Simulation summary

Th6Mn23-type Yb6Fe23 in Fm-3m
functional: r²SCAN
mean net atomic charge of Yb from Bader analysis: 1.23 e
mean net atomic charge of Fe from Bader analysis: -0.32 e